{"compound": "Cu2CdSnTe4", "space_group": "I-42m", "system": "Mn substituting for Cd, 1 in 4", "method": "N12", "remark": "doubtful: the moment doesn't fit the electron count, so bands are partly filled on this k-mesh", "net spin magnetization integrated over the cell [μ_B]": 4.892, "maximum local spin moment [μ_B]": 4.039}
{"compound": "InAl₇PAs₇", "space_group": "Cm, No. 8", "system": "neutral As vacancy defect (v_{As}) (site 4 of 5), pure-element reservoirs, 32-atom supercell", "method": "HSE", "remark": "doubtful: it includes the strain energy of another functional's geometry", "formation energy [eV]": 4.42}
{"compound": "Hf₂Zr₂C₃", "space_group": "P1̄, No. 2", "system": "neutral C vacancy defect (v_{C}) (next to 4 Hf and 2 Zr), pure-element reservoirs, 28-atom supercell", "method": "LDA", "remark": "doubtful: it includes the strain energy of another functional's geometry", "formation energy [eV]": 2.11}
{"compound": "Pb₈SSe₆Te", "space_group": "Cmmm, No. 65", "system": "Sb on the Se site (Sb_{Se}) (site 2 of 2), substituted fraction x = 1/12", "method": "HSE", "substitutional energy [eV]": 2.07}